compound & case & functional & remark & Mo-O distance in the transition state (breaking bond) [Å] & net Bader charge on the adsorbate in the transition state [e] & zero-point correction to the forward barrier [eV] \\
\hline
reaction MoCp(CO)2(NO)* → MoCp(CO)2* + NO* on Mo(110) precovered with 9.1 CO per nm² & simulation cell of 1.75 nm² in the surface plane & rev-vdW-DF2 & the barrier may be too high, as the path starts above the reactants' lowest state; the saddle has no imaginary mode on a rigid slab; a lower path, on which other bonds change too, may exist & 2.70 & -2.36 & -0.07 \\